DFT results

r2SCAN meta-GGA predicts that an W atom dissolved interstitially in amorphous GeS2 (charge 0 e, most stable site in each amorphous cell, cell-averaged) (remark: a learned potential made the glass; the guest binds to a flaw of the glass in some cells) has a Bader charge of W of 1.81 e and a total spin moment M_tot of 0.0 μ_B. r2SCAN meta-GGA predicts that an W atom dissolved interstitially in amorphous Zr2Al2O7 (charge +6 e, most stable site in each amorphous cell, cell-averaged) (remark: a learned potential made the glass) has a Bader charge of W of 3.16 e and a total spin moment M_tot of 0.0 μ_B. r²SCAN on r²SCAN+rVV10 geometries predicts that a surface W atom (bonded to 10 W, and to 2 C and Co of the adsorbate; 0.1 Å below the adsorbate-free surface's top heavy atom) beside intact adsorbed CoCp(CO)2 on clean W(110) surface (coverage 0.88 × 10¹⁴ cm⁻²) (remark: at best metastable, as a reacted form is lower) has a net Bader charge of the tungsten atom in the ground state of 0.40 e and a W Bader charge (core-hole state, incl. hole charge) of -0.18 e. r2SCAN meta-GGA predicts that an extra W atom in amorphous Si3N4 (charge +1, mean over cells' lowest sites) (remark: a learned potential made the glass; the guest binds to a flaw of the glass in some cells) has a Bader charge of W of 1.16 e and a total spin moment M_tot of 1 μ_B. r2SCAN meta-GGA predicts that a W atom (bonded to 2 O at 2.08 to 2.11 Å and 8 W at 2.74 to 3.40 Å; 2.4 Å from the defect's centre; in the electrode's outer plane that the polarization points towards) at an O vacancy (2.1 Å into the orthorhombic Hf0.5Zr0.5O2 from the electrode's outer plane that the polarization points towards) in a stack of orthorhombic Hf0.5Zr0.5O2 between W(001) electrodes with 6.0 more O per nm² (remark: one small model of the interface; the stack has a lower, rebuilt form) has a ground-state net Bader charge on the tungsten atom of 0.68 e. r2SCAN meta-GGA gives a Re–P defect pair (Re(W)–P(Se)) in 2H-WSe2 (P6_3/mmc) (2H structure, lattice parameters fixed at measured values, net charge 0) a W Bader charge (mean of 2 atoms, 2.6 Å from defect centre) of 1.07 e, a Se Bader charge (mean of 3 atoms, 2.6 Å from defect centre) of -0.45 e, a q_Bader(Se) at 3.5 Å from the defect centre (mean of 2 atoms, lower-valued of 2 distinct sets there) of -0.54 e, a mean net Bader charge of 2 selenium atoms located 3.5 Å from the center of the defect (algebraically higher of 2 site types there) of -0.47 e, a W Bader charge (mean of 2 atoms, 3.5 Å from defect centre) of 1.11 e and a Se Bader charge (mean of 2 atoms, 4.2 Å from defect centre) of -0.54 e. r2SCAN meta-GGA gives an W atom dissolved interstitially in amorphous Ta39Al14N47 (initial guess: largest voids, structure relaxed, mean across sites) (remark: a learned potential made the glass) a Bader charge of W at the saddle point of the lowest-barrier hop of 0.66 e, a volume assigned to tungsten by Bader partitioning at the transition state of the lowest-activation-energy hop of 16.7 Å3, a W magmom at the transition state of the easiest hop of 0 μ_B and a W nearest-neighbor distance in the transition state of the easiest hop of 2.03 Å. r²SCAN on r²SCAN+rVV10 geometries predicts that a W atom (bonded to 5 Cl, and to O of the surface) of intact adsorbed WCl5 on Mo(110)-(2×1) with 0.5 ML of O in threefold hollow sites (coverage 0.89 × 10¹⁴ cm⁻²) (remark: partly dissociated, with a bond stretched by over 18%; at best metastable, as a reacted form is lower) has a net Bader charge of the tungsten atom in the ground state of 2.08 e and a ground-state local spin moment of W of 1.37 μ_B. r²SCAN on r²SCAN+rVV10 geometries predicts that a W atom (in F6W; bonded to 6 F, and to O of the surface) of reacted WF6 (split into F5W (on O and Zn) and F (on Zn)) on fluorinated wurtzite ZnO(10-10), with 11.9 F per nm² (coverage 0.75 per nm²) (remark: the surface is metastable, as it has a lower form; other products may be lower; less sure, as electrons probably drifted into a level that the hole pulls down) has a W Bader charge (core-hole state, incl. hole charge) of 3.10 e and an increase in the adsorbate's Bader electron population with the core hole (an overestimate of the charge transfer) of 0.61. r²SCAN on r²SCAN+rVV10 geometries gives a W atom (in Cl4W; bonded to 4 Cl, and to 5 Ti of the surface) of the adsorbed product of the step WCl5 → WCl4* + Cl* on clean Ti(0001) surface (coverage 0.84 × 10¹⁴ cm⁻²) (remark: the product may have lower forms) a net Bader charge of the tungsten atom in the ground state of 0.23 e, a W Bader charge (core-hole state, incl. hole charge) of 0.01 e and an increase in the adsorbate's Bader electron population with the core hole (an overestimate of the charge transfer) of 1.06. r²SCAN on r²SCAN+rVV10 geometries gives a W atom (in a molecule with no bond to the surface; bonded to 4 N) of intact adsorbed W(NtBu)2(NMe2)2 on β-Si3N4(0001) surface with 6.0 NH2 and 6.0 NH groups per nm² (coverage 0.67 × 10¹⁴ cm⁻²) a net Bader charge of the tungsten atom in the ground state of 2.41 e, a W Bader charge (core-hole state, incl. hole charge) of 2.14 e and an increase in the adsorbate's Bader electron population with the core hole (an overestimate of the charge transfer) of 0.05. r2SCAN meta-GGA gives an extra W atom in organosilicate glass (SiCOH) with two methyl groups to three Si (charge +1, mean over cells) (remark: the glass is a bond-switching model) a Bader atomic charge of W at the migration starting point of 1.67 e, a total magnetisation at the starting point of the migration path of 2 μ_B, a first-neighbor distance of W at the starting point of the migration path of 1.68 Å and a strain energy of the amorphous host at the initial state of the hop of 7.80 eV. r2SCAN meta-GGA gives an W atom dissolved interstitially in amorphous GeSe (charge q = +1, average of all cells) (remark: a learned potential made the glass; charge or spin leaves the guest in some cells; a saddle is unconfirmed) a Q_Bader(W) at the saddle point of the migration path of 0.91 e, a total spin magnetic moment at the top of the migration barrier of 1 μ_B, a shortest interatomic distance to W at the migration transition state of 2.36 Å and a glass strain energy at the top of the migration barrier of 5.32 eV. r2SCAN meta-GGA predicts that a W atom (bonded to 2 O at 2.06 to 2.14 Å, 1 N at 2.13 Å and 6 W at 2.69 to 3.24 Å; bonded to the added N; in the electrode's outer plane) at N on O's site (1.2 Å outside the electrode's outer plane) in a stack of W(110)/amorphous Al2O3/W(110) with an excess of 6.2 O atoms nm⁻² (remark: one small model of the interface; the stack has a lower, rebuilt form) has a ground-state net Bader charge on the tungsten atom of 0.94 e.